Computed values

amorphous SiO2 with 4.1 OH per nm², reaction [C2H3O2]* + Ru(acac)3 → acac* + [C2H3O2]Ru(acac)2 (Ru(acac)3 = tris(acetylacetonato)ruthenium) at a full inhibitor layer of acetic acid (bound by AcOH + OH* → C2H3O2* + H2O; 3.4 per nm²), 1.45 nm² cell by rev-vdW-DF2//r2SCAN+rVV10 (remark: not checked against measurements; crowded by its periodic images; from a constrained structure, not a true saddle; one patch of a glass that a learned potential made; the slab has a lower form) → activation barrier from the adsorbed state 2.45 eV